Simulation summary

Crystal  Space group  Case  Theory  Remark  V/N [Å³ per atom]
CrB-type YGe  -  -  AM05  -  22.1
monoclinic SrCaBi$_4$O$_8$  Cm  (100) in-plane biaxial strain of -1.2%  PET-OMAD-S+D3(BJ) (machine-learned potential)  -  15.9
tetragonal hafnium monosulfide  I4$_1$md  (001) in-plane biaxial strain of -2%  r2SCAN+SOC  -  16.6
FeWB4  Immm  -  HSE06 hybrid DFT  doubtful  8.5
rhombohedral SrC$_6$  R$\bar{3}$m  -  DFT-LDA  -  11.0
trigonal GaB$_2$P$_3$  P3m1  (0001) in-plane biaxial strain of -1.6%  DFT (PBEsol)  -  13.8
orthorhombic FeCoB$_2$  Imm2  -  DFT-LDA  -  8.1
tetragonal V$_2$Cr$_3$  I4/mmm  (110) in-plane biaxial strain of +1%  DFT-LDA  -  11.5
AgCuIn2S2Te2  C2  -  r2SCAN meta-GGA  -  27.2
MoFe3Si2  P4/mmm  +0.8% uniaxial strain along [001]  HSE06 hybrid DFT  -  10.8
trigonal Ti$_2$SnS$_5$Se  P3m1  -  r2SCAN+D3(BJ)  -  21.0
cubic MnCoNiAl  F$\bar{4}$3m  -  MS-PBEl  -  11.8